First-principles data

formula & space group & case & theory & remark & K$_{0}$ [GPa] \\
\hline
NbCo$_{2}$B$_{4}$ & Immm, no. 71 & in the unit cell of CrCo$_{2}$B$_{4}$ & PET-OMat-S (machine-learned potential) & - & 451 \\
TiVO3 & Pm-3m & - & PET-OMat-S (machine-learned potential) & not the ground state & 198 \\